| crystal | space group | functional | result |
|---|---|---|---|
| rhombohedral Ca4CeN8Pa3 | R-3m, No. 166 | r2SCAN | dNN(Pa–N) 2.36 Å; dNN(Ce–N) 2.49 Å; dNN(Ca–N) 2.52 Å |
| orthorhombic IrNiTi2 | Fmmm, No. 69 | r2SCAN | N_3d(EF) of Ti in states/(eV·Ti atom) 1.14; N_3d(EF) of Ni in states/(eV·Ni atom) 0.75; N_5d(EF) of Ir in states/(eV·Ir atom) 0.21 |
| Zr3NiAu2Zn3 | P-62m | r2SCAN | plasma frequency 3.06 eV; rms band velocity at the Fermi level 2.74 ×10⁵ m/s; ρλ 16.0 ×10⁻¹⁶ Ω m²; ωp,min 1.66 eV; maximum plasma energy ħω_p 4.75 eV; resistivity scaling figure of merit ρλ for the best axis 7.17 ×10⁻¹⁶ Ω m² |
| monoclinic Fe2Ni2PdPt2 | C2/m, No. 12 | r2SCAN | dNN(Fe–Pt) 2.55 Å; dNN(Fe–Pd) 2.61 Å; dNN(Ni–Pt) 2.61 Å |
| Li5GeP3 | P21/c | r2SCAN shifted to the HSE06 gap | calculated optical absorption onset relative to Eg 0.51 eV; absorption threshold for vertical transitions at α = 10 μm⁻¹ 2.40 eV; linear absorption coefficient (direct transitions, 589 nm) 2.8 per μm; photovoltaic efficiency limit of a 0.5 μm film from direct optical transitions 15.9 % |
| rhombohedral Bi3SbTe6 | R-3m, No. 166 | r2SCAN + SOC | r2SCAN band gap with spin-orbit coupling 0.09 eV |
| monoclinic Ca2InO6Ru | P21/c, No. 14 | r2SCAN | dNN(Ru–O) 1.95 Å; dNN(In–O) 2.15 Å; dNN(Ca–O) 2.31 Å |
| tetragonal CHf4O | I41md, No. 109 | r2SCAN | electron occupation of the 5d subshell per hafnium atom 2.9; occupied Hf 5d band centre relative to EF -2.35 eV; electron occupation of the 2p subshell per carbon atom 3.3; occupied C 2p band centre relative to EF -3.93 eV; electron occupation of the 2p subshell per oxygen atom 4.8; occupied O 2p band centre relative to EF -7.67 eV |
| BaPd2Pt | R-3m | r2SCAN | bulk modulus B 103 GPa |
| triclinic Al2MgO16Si6 | P1, No. 1 | r2SCAN | electron effective mass along a direction 30° from [101] 0.54 m₀; electron effective mass along a direction 20° from [1−1−1] 0.56 m₀; electron effective mass along a direction 18° from [01−1] 0.58 m₀ |
| monoclinic KSSe3U | P21/m, No. 11 | r2SCAN+rVV10 | electron density-of-states effective mass 18 m₀; effective density of states in the conduction band at room temperature 1.8e+21 cm⁻³; separation between the lowest conduction band and the next one of the same spin 0.00 eV; effective mass of holes 5.9 m₀; hole density-of-states effective mass 12 m₀; effective DOS Nv (T = 300 K) 1.1e+21 cm⁻³ |
| cubic FeScZn4 | F-43m, No. 216 | r2SCAN | minimum Zn–Zn interatomic distance 2.49 Å; dNN(Fe–Zn) 2.93 Å; dNN(Sc–Zn) 2.93 Å |
| Rb2K2OsO4 | C2/m | HSE06 | largest magnitude of the magnetisation integrated over one Os-centred atomic sphere 0.85 μB; largest magnitude of the magnetisation integrated over one O-centred atomic sphere 0.14 μB |
| orthorhombic CoIr5 | Cmmm, No. 65 | r2SCAN | V/N 14 Å³ per atom |
| tetragonal Br2Cl5Cu2Tl3 | I4/mmm, No. 139 | r2SCAN+rVV10 | dNN(Cu–Cl) 2.38 Å; dNN(Cu–Br) 2.51 Å; dNN(Tl–Cl) 3.25 Å |
| Ho12Pt7In | I4/mcm | r2SCAN | average QTAIM atomic volume of Ho 17.5 Å^3; average QTAIM atomic volume of Pt 31.8 Å^3; average QTAIM atomic volume of In 39.9 Å^3 |